| crystal | symmetry | system | theory | remark | average nearest-neighbor outward relaxation at the defect site [Å] | greatest distance moved by any host atom [Å] |
|---|---|---|---|---|---|---|
| Ti7Nb3Ga3Sb3 | P-62m | neutral Sb vacancy, 32-atom cell | r²SCAN | - | -0.178 | 0.500 |
| RuI3 | P63/mcm | neutral I-on-Ru antisite, 24-atom cell | r2SCAN+D3(BJ) | - | 0.388 | 0.472 |
| hexagonal ZrZn$_3$ | P6$_3$/mmc, hexagonal | neutral Zn monovacancy (V$_{Zn}$), 24-atom cell | r²SCAN | - | -0.020 | 0.062 |
| monoclinic Mg$_3$Zn$_3$S$_4$Se$_2$ | Cm, monoclinic | neutral S monovacancy (V$_{S}$) (site 2 of 4), 36-atom cell | HSE | - | -0.236 | 0.436 |
| hexagonal CaMg$_6$In$_4$ | P$\bar{6}$m2, hexagonal | neutral Mg monovacancy (V$_{Mg}$) (11-fold site), 33-atom cell | r²SCAN | doubtful: the cells may differ in a second way, such as a distortion that only some of them made, so their differences needn't come from the stated change | -0.107 | 0.940 |
| trigonal Ba$_2$H$_3$I | P$\bar{3}$m1, trigonal | neutral I monovacancy (V$_{I}$), 24-atom cell | r²SCAN | - | -0.005 | 0.024 |
| tetragonal Ir$_2$RhAl$_3$ | P4/mmm, tetragonal | neutral Ir monovacancy (V$_{Ir}$), 24-atom cell | r²SCAN | - | -0.084 | 0.089 |
| InAu2Sb | Pm | neutral Sb vacancy, 32-atom cell | r²SCAN | - | 0.009 | 0.253 |
| tetragonal LaCu$_2$Sb$_2$S$_2$O$_4$ | I4/mmm, tetragonal | neutral Sb monovacancy (V$_{Sb}$), 44-atom cell | r2SCAN+D3(BJ) | - | 0.407 | 0.410 |